Computed values

r2SCAN predicts that Mo diffusion along the (21-31) twin boundary in hcp Ru (remark: this method missed its lab check) has an Em of the substitutional Mo–Ru vacancy pair along [-12-1-3] of 1.94 eV, a migration barrier of the pair of substitutional Mo and a vacancy on Ru sites (in the plane, perpendicular to [-12-1-3]) of 1.98 eV, an Em of the Mo interstitial/interstitialcy along [-12-1-3] of 1.34 eV and a migration barrier of the Mo interstitial or interstitialcy (in the plane, perpendicular to [-12-1-3]) of 1.77 eV.